At the r2SCAN level, an O atom (neighbours Ga at 1.84 Å (which has 4 O), Ga at 1.86 Å (4 O), Zn at 2.06 Å (4 O); 3.56 Å from the defect) at an O vacancy holding one H (charge -1; as H on metal; the missing O was bonded to 2 In, 1 Ga and 1 Zn; nearest metals Ga at 1.8 Å, Zn at 1.9 Å, In at 2.3 Å, In at 3.5 Å and In at 3.6 Å) in a-InGaZnO4 model prepared by cooling at 270 K/ps (remark: not checked against measurements; a learned potential made the glass; metals trap two of the electrons, and in HSE06 such forms are almost never as stable as charge +1; includes a lasting rearrangement of the glass; without the cell's charged background, about 0.2 eV higher per unit of positive charge; with the core hole its sign may differ) shows a ΔEB(O 1s, initial state) with respect to the pristine-film O average of -0.19 eV and an O 1s binding energy shift in the initial-state approximation, relative to the same atom without the defect of -0.47 eV.